{"formula": "wurtzite GaN", "case": "pair made of a Ca atom occupying a Ga lattice site and a Fe atom occupying a Ga lattice site, charge +1, spin 5/2, about Cs symmetry, nucleus: Ga with 4 N at 1.93 to 1.96 Å, 3.21 Å from the atom with the most spin, mean of 2 alike", "xc": "HSE06", "remark": "the ground state is unsure; the isotropic part lacks core polarization", "gallium-69 contact hyperfine constant [MHz]": 8.04, "dipolar hyperfine coupling T(⁶⁹Ga) (A∥ = A_iso + 2T) [MHz]": 1.18}